Simulation summary

ωB97M-V/SMD//B3LYP-D4 gives the intermediate in the aqueous cleavage of the Zr-N bond of ZrF3-NH2 (a cluster model of the oxidised surface of a nitride of Zr) by HF (3 further explicit waters, etchant at 1 mol/L, a path on which the metal first binds the new group; at this point: with the bond whole and a new group other than water on the metal) a bond order (Wiberg) of the Zr–N linkage to the departing fragment of 0.34, an IAO charge on the central Zr atom of 1.91 e, an IAO-derived partial atomic charge on the N being displaced of -0.81 e and a Wiberg bond index (WBI) for the new Zr-O bond of 0.37.